First-principles data

Calculations on an ordered monolayer of the thiol C8H18S (R-SH → RS* + ½ H2, R = octyl) on bare CoSi2(111), ending in a Si-Co-Si trilayer (4.1 molecules per nm², 2 per cell) with r²SCAN+rVV10 on rev-vdW-DF2 geometries (remark: this kind of calculation missed its lab check; such changes were mostly too negative) yield a work function shift ΔΦ on coating of -1.92 eV. With optB88-vdW on rev-vdW-DF2 geometries, we obtain for an ordered monolayer of the carboxylic acid C7H6O2 (R-COOH → RCOO* + ½ H2, R = phenyl) on clean Ta(110) (3.72 molecules per nm², 2 per cell) (remark: this kind of calculation missed its lab check; such changes were mostly too negative; noisy by about 0.05 eV; a carboxylate has bent over, and binds through its carbon too) a work function shift ΔΦ on coating of -1.23 eV. Calculations on an ordered monolayer of the amine C4H11N (R-NH2 → RNH2*, R = butyl) on bare hexagonal La2O3(0001) (3.74 molecules per nm², 2 per cell) with rev-vdW-DF2 (remark: this kind of calculation missed its lab check; such changes were mostly too negative) yield a work function shift ΔΦ on coating (vacuum-level step, excluding band bending) of -1.20 eV. With BEEF-vdW on rev-vdW-DF2 geometries, we obtain for an ordered monolayer of the thiol C8H18S (R-SH → RS* + ½ H2, R = octyl) on clean Al(111) (3.63 molecules per nm², 1 per cell) (remark: this kind of calculation missed its lab check; such changes were mostly too negative; a thicker slab binds a little more weakly) a work function shift ΔΦ on coating of -0.79 eV. Calculations on an ordered monolayer of the phosphonic acid C8H19O3P (R-PO(OH)2 → RPO3H* + H*, R = octyl, H* on a surface anion) on bare monoclinic ZrO2(001) (2.48 molecules per nm², 2 per cell) with optB88-vdW on rev-vdW-DF2 geometries (remark: this kind of calculation missed its lab check; such changes were mostly too negative; the surface may rebuild to a lower form; protons moved, so the layer isn't quite the equation's product; includes a rearrangement of the surface) yield a work function shift ΔΦ on coating (vacuum-level step, excluding band bending) of -1.74 eV. Calculations on an ordered monolayer of the amine C18H39N (R-NH2 → RNH2*, R = octadecyl) on bare tetragonal W2N(001), of the β-Mo2N type (5.46 molecules per nm², 1 per cell) with r²SCAN+rVV10 on rev-vdW-DF2 geometries (remark: this kind of calculation missed its lab check; such changes were mostly too negative) yield a work function shift ΔΦ on coating of -2.50 eV. Calculations on an ordered monolayer of the amine C8H19N (R-NH2 → RNH2*, R = octyl) on clean wz-ZnO(10-10) surface (2.98 molecules per nm², 1 per cell) with BEEF-vdW on rev-vdW-DF2 geometries (remark: this kind of calculation missed its lab check; such changes were mostly too negative) yield a work function shift ΔΦ on coating (vacuum-level step, excluding band bending) of -2.04 eV. Calculations on an ordered monolayer of the amine C12H27N (R-NH2 → RNH2*, R = dodecyl) on clean Re(0001) (4.36 molecules per nm², 2 per cell) with optB88-vdW on rev-vdW-DF2 geometries (remark: this kind of calculation missed its lab check; such changes were mostly too negative; noisy by about 0.05 eV) yield a work function shift ΔΦ on coating of -2.84 eV. Calculations on an ordered monolayer of the alkene C8H7F9 (Si-H* + R-CH=CH2 → Si-CH2CH2R*, R = 1H,1H,2H,2H-perfluorohexyl) on H-terminated Si(111) (one H per surface Si atom) (2.61 molecules per nm², 1 per cell) with BEEF-vdW on rev-vdW-DF2 geometries (remark: this kind of calculation missed its lab check; such changes were mostly too negative) yield a work function shift ΔΦ on coating (vacuum-level step, excluding band bending) of 0.01 eV. Calculations on an ordered monolayer of the amine C10H6F17N (R-NH2 → RNH2*, R = 1H,1H,2H,2H-perfluorodecyl) on clean Pd(111) (3.05 molecules per nm², 1 per cell) with optB88-vdW on rev-vdW-DF2 geometries (remark: this kind of calculation missed its lab check; r2SCAN+rVV10's magnetism here may be an artefact; such changes were mostly too negative; noisy by about 0.05 eV) yield a work function shift ΔΦ on coating of -0.98 eV. Calculations on an ordered monolayer of the phosphonic acid C18H39O3P (R-PO(OH)2 → RPO3H* + ½ H2, R = octadecyl) on bare Pt(111) (5 molecules per nm², 1 per cell) with optB88-vdW on rev-vdW-DF2 geometries (remark: this kind of calculation missed its lab check; such changes were mostly too negative; noisy by about 0.05 eV; includes a rearrangement of the surface) yield a work function shift ΔΦ on coating of -2.28 eV. Calculations on an ordered monolayer of the phosphonic acid C4H11O3P (R-PO(OH)2 → RPO3H* + H*, R = butyl, H* on a surface anion) on unmodified AlN (10-10) surface (4.32 molecules per nm², 2 per cell) with BEEF-vdW on rev-vdW-DF2 geometries (remark: this kind of calculation missed its lab check; such changes were mostly too negative; protons moved, so the layer isn't quite the equation's product; the molecules pull a cation off the surface, and may etch it) yield a work function shift ΔΦ on coating (vacuum-level step, excluding band bending) of -0.59 eV. Calculations on an ordered monolayer of the aminosilane C15H35NOSi (O-H* + R-SiMe2(NMe2) → O-SiMe2R* + HNMe2, R = 11-hydroxyundecyl) on hydroxylated (0001) surface of α-Al2O3 with a bridging OH coverage of 15.3 per nm² (3.41 molecules per nm², 2 per cell) with BEEF-vdW on rev-vdW-DF2 geometries (remark: this kind of calculation missed its lab check; such changes were mostly too negative) yield a work function shift ΔΦ on coating (vacuum-level step, excluding band bending) of 0.13 eV. Calculations on an ordered monolayer of the thiol C6H6S (R-SH → RS* + ½ H2, R = phenyl) on clean Cu(110) (4.46 molecules per nm², 2 per cell) with r²SCAN+rVV10 on rev-vdW-DF2 geometries (remark: this kind of calculation missed its lab check; without the metal adatoms that real thiolates bind; such changes were mostly too negative; a thicker slab binds a little more weakly) yield a work function shift ΔΦ on coating of -0.63 eV. Calculations on an ordered monolayer of the carboxylic acid C7HF5O2 (R-COOH → RCOO* + ½ H2, R = pentafluorophenyl) on bare Ir(111) (3.93 molecules per nm², 2 per cell) with r²SCAN+rVV10 on rev-vdW-DF2 geometries (remark: this kind of calculation missed its lab check; such changes were mostly too negative) yield a work function shift ΔΦ on coating of -0.46 eV. Calculations on an ordered monolayer of the thiol C2H6S (R-SH → RS* + ½ H2, R = ethyl) on unmodified NiAl (110) surface (4.33 molecules per nm², 1 per cell) with rev-vdW-DF2 (remark: this kind of calculation missed its lab check; such changes were mostly too negative) yield a work function shift ΔΦ on coating of -1.21 eV. Calculations on an ordered monolayer of the aminosilane C12H29NSi (O-H* + R-SiMe2(NMe2) → O-SiMe2R* + HNMe2, R = octyl) on hydroxylated m-HfO2 (001) facet with 7.6 bridging OH groups per nm² (2.53 molecules per nm², 2 per cell) with rev-vdW-DF2 (remark: this kind of calculation missed its lab check; such changes were mostly too negative) yield a work function shift ΔΦ on coating (vacuum-level step, excluding band bending) of -0.37 eV. Calculations on an ordered monolayer of the sulfonic acid C18H38O3S (R-SO3H → RSO3* + ½ H2, R = octadecyl) on clean Ag(111) (3.47 molecules per nm², 1 per cell) with BEEF-vdW on rev-vdW-DF2 geometries (remark: this kind of calculation missed its lab check; such changes were mostly too negative) yield a work function shift ΔΦ on coating of 0.91 eV. Calculations on an ordered monolayer of the carboxylic acid C8H8O2 (R-COOH → RCOO* + ½ H2, R = benzyl) on bare RuAl(110) (3.99 molecules per nm², 2 per cell) with optB88-vdW on rev-vdW-DF2 geometries (remark: this kind of calculation missed its lab check; r2SCAN+rVV10's magnetism here may be an artefact; such changes were mostly too negative; noisy by about 0.05 eV) yield a work function shift ΔΦ on coating of -1.14 eV. Calculations on an ordered monolayer of the carboxylic acid C12H24O3 (R-COOH → RCOO* + ½ H2, R = 11-hydroxyundecyl) on clean Mo(110) (4.77 molecules per nm², 1 per cell) with optB88-vdW on rev-vdW-DF2 geometries (remark: this kind of calculation missed its lab check; such changes were mostly too negative; noisy by about 0.05 eV; a carboxylate has bent over, and binds through its carbon too) yield a work function shift ΔΦ on coating of -0.23 eV. Calculations on an ordered monolayer of the phosphonic acid C8H19O3P (R-PO(OH)2 → RPO3H* + ½ H2, R = octyl) on clean Ti(0001) (3.85 molecules per nm², 2 per cell) with r²SCAN+rVV10 on rev-vdW-DF2 geometries (remark: this kind of calculation missed its lab check; r2SCAN+rVV10's magnetism here may be an artefact; such changes were mostly too negative; a packing with broken molecules is lower, so the layer may not last; without spin, though the layer may be magnetic) yield a work function shift ΔΦ on coating of -2.33 eV. With r²SCAN+rVV10 on rev-vdW-DF2 geometries, we obtain for an ordered monolayer of the carboxylic acid C9H18O2 (R-COOH → RCOO* + H*, R = octyl, H* on a surface anion) on bare β-Ga2O3(010) (1.46 molecules per nm², 1 per cell) (remark: this kind of calculation missed its lab check; such changes were mostly too negative) a work function shift ΔΦ on coating (vacuum-level step, excluding band bending) of -1.29 eV. Calculations on an ordered monolayer of the amine C4H11N (R-NH2 → RNH2*, R = butyl) on clean Nb(110) (4.34 molecules per nm², 1 per cell) with r²SCAN+rVV10 on rev-vdW-DF2 geometries (remark: this kind of calculation missed its lab check; such changes were mostly too negative) yield a work function shift ΔΦ on coating of -2.65 eV. With rev-vdW-DF2, we obtain for an ordered monolayer of the thiol C12H26S (R-SH → RS* + ½ H2, R = dodecyl) on bare WC(0001), ending in W (3.9 molecules per nm², 2 per cell) (remark: this kind of calculation missed its lab check; such changes were mostly too negative) a work function shift ΔΦ on coating of -2.16 eV. Calculations on an ordered monolayer of the amine C6H7N (R-NH2 → RNH2*, R = phenyl) on bare tetragonal SrTiO3(001), SrO-ended (3.3 molecules per nm², 1 per cell) with r²SCAN+rVV10 on rev-vdW-DF2 geometries (remark: this kind of calculation missed its lab check; such changes were mostly too negative) yield a work function shift ΔΦ on coating (vacuum-level step, excluding band bending) of 0.35 eV. Calculations on an ordered monolayer of the alkyne C14H26 (R-C≡CH → RCC* + ½ H2, R = dodecyl) on bare Au(111) (3.92 molecules per nm², 2 per cell) with BEEF-vdW on rev-vdW-DF2 geometries (remark: this kind of calculation missed its lab check; such changes were mostly too negative; without the herringbone reconstruction) yield a work function shift ΔΦ on coating of -1.76 eV. Calculations on an ordered monolayer of the aminosilane C15H36N2Si (O-H* + R-SiMe2(NMe2) → O-SiMe2R* + HNMe2, R = 11-aminoundecyl) on fully OH-capped 4H-SiC(0001) surface, one OH per topmost Si (3.05 molecules per nm², 1 per cell) with optB88-vdW on rev-vdW-DF2 geometries (remark: this kind of calculation missed its lab check; on the hexagonally stacked one of this polytype's two terraces; such changes were mostly too negative; the uncoated slab has two close forms, which differ in work function) yield a work function shift ΔΦ on coating (vacuum-level step, excluding band bending) of -0.58 eV. With optB88-vdW on rev-vdW-DF2 geometries, we obtain for an ordered monolayer of the thiol C6H5F9S (R-SH → RS* + ½ H2, R = 1H,1H,2H,2H-perfluorohexyl) on bare TiN(100) (3.2 molecules per nm², 2 per cell) (remark: this kind of calculation missed its lab check; such changes were mostly too negative; noisy by about 0.05 eV) a work function shift ΔΦ on coating of 2.03 eV. With optB88-vdW on rev-vdW-DF2 geometries, we obtain for an ordered monolayer of the thiol C6HF5S (R-SH → RS* + H*, R = pentafluorophenyl, H* on a surface anion) on clean (101) facet of anatase-phase TiO2 (3.45 molecules per nm², 2 per cell) (remark: this kind of calculation missed its lab check; such changes were mostly too negative) a work function shift ΔΦ on coating (vacuum-level step, excluding band bending) of 0.82 eV. Calculations on an ordered monolayer of the alkyne C20H38 (R-C≡CH → RCC* + ½ H2, R = octadecyl) on clean Ni(111) (4.81 molecules per nm², 1 per cell) with optB88-vdW on rev-vdW-DF2 geometries (remark: this kind of calculation missed its lab check; such changes were mostly too negative; noisy by about 0.05 eV) yield a work function shift ΔΦ on coating of -1.47 eV. Calculations on an ordered monolayer of the carboxylic acid C13H23F3O2 (R-COOH → RCOO* + H*, R = 12,12,12-trifluorododecyl, H* on a surface anion) on unmodified GaN (10-10) surface (2.43 molecules per nm², 2 per cell) with BEEF-vdW on rev-vdW-DF2 geometries (remark: this kind of calculation missed its lab check; such changes were mostly too negative) yield a work function shift ΔΦ on coating (vacuum-level step, excluding band bending) of -0.47 eV. With BEEF-vdW on rev-vdW-DF2 geometries, we obtain for an ordered monolayer of the carboxylic acid C8H8O2 (R-COOH → RCOO* + H*, R = benzyl, H* on a surface anion) on adsorbate-free rutile-type SnO2(110) (3.11 molecules per nm², 2 per cell) (remark: this kind of calculation missed its lab check; sensitive to the slab's thickness; such changes were mostly too negative) a work function shift ΔΦ on coating (vacuum-level step, excluding band bending) of -1.51 eV.